DFT results

Crystal & Symmetry & Functional & V/N [Å³ per atom] \\
\hline
C7H4CoO2S & C2/c, #15 & r²SCAN+rVV10 & 11.2 \\